Q: What does r²SCAN+rVV10 give for tetragonal BeCaSi$_2$As$_4$ (I$\bar{4}$, no. 82)?
A: The volume is 23 A^3/atom.

Task: estimate the DFT-PBEsol result for tetragonal silver gallium telluride AgGaTe$_2$ (I$\bar{4}$2d, no. 122) (shear strain of +2.4% between the [100] and [001] directions).
Answer: energy difference ΔE with respect to the unstrained lattice 1.319 meV per atom and shear component of the stress tensor 0.590 GPa

Q: What does BEEF-vdW give for triclinic cesium bismuth oxide Cs$_2$Bi$_2$O$_5$ (P1, no. 1) (uniaxial [100] strain of -2.25%)?
A: The energy difference ΔE with respect to the unstrained lattice is 2.196 meV per atom and the uniaxial stress (tension positive) is -1.269 GPa.

Task: estimate the DFT-r2SCAN result for Nb3Mo3AlSn (R3).
Answer: electronic density of states near the Fermi level (within about 0.2 eV) 0.619 states/eV per atom